Simulation summary

The Ar$_{i}$ defect in zircon-type HfSiO$_4$ (dopant-favourable growth limit, μ_Ar − μ_Ar(elemental) = 0 eV) was studied in r2SCAN with HSE06 band edges (remark: a lower state may be missing; the guest may have taken a host atom's site; not checked against measurements), where its formation energy with Fermi level at valence band top (charge +2) equals 4.66 eV.